First-principles data

With r2SCAN+rVV10, we obtain for the etch step (*Si)2(*SiF)Si• + HF(g) → (*Si)2(*SiF)SiF + H(g) (the dangling bond taking F from HF) on Si(100)-(2×1):F with one F on each dimer atom (lateral cell area of 1.18 nm²) a ΔZPE of reaction (separated reactants → separated products) of -0.18 eV.
With r2SCAN+rVV10, we obtain for the reaction GeH3* → GeH* + H2(g) (elimination from an adsorbed fragment; the group's H leaves with one of its own H atoms) at two bonded surface atoms (Ge-GeH3 and Ge-H) on hydrogen-passivated silicon (110) surface outside the reaction site (1.25 nm² slab cell) (remark: the surface rearranged as it relaxed) a ZPE correction to the reaction energy, with separated products as the final state of -0.17 eV.